{"compound": "Li₂ZnF₄", "space_group": "I4̄2m", "method": "rev-vdW-DF2", "D_calc [g/cm³]": 2.86, "energy above the convex hull of competing phases [meV per atom]": 75}
{"compound": "orthorhombic Ag₂CrO₄", "method": "r2SCAN+rVV10", "D_calc [g/cm³]": 5.88, "energy above the convex hull of competing phases [meV per atom]": 9, "cohesive energy Ec [eV per atom]": 4.26, "observed": "density = 5.62 g/cm³ (298 K)"}
{"compound": "rock-salt ScP", "space_group": "Fm-3m", "method": "r2SCAN+rVV10", "D_calc [g/cm³]": 3.38, "energy above the convex hull of competing phases [meV per atom]": -274, "cohesive energy Ec [eV per atom]": 5.59, "density of states at the Fermi level [per eV per atom]": 0.10, "observed": "density = 3.365 g/cm³ (NaCl type, powder, x-ray density), cohesive energy = 1062 kJ/mol, or 5.503 eV per atom (heats of formation)"}
{"compound": "KNaLiP", "space_group": "P-3m1", "method": "r2SCAN meta-GGA", "D_calc [g/cm³]": 1.74, "energy above the convex hull of competing phases [meV per atom]": 37, "cohesive energy Ec [eV per atom]": 2.24}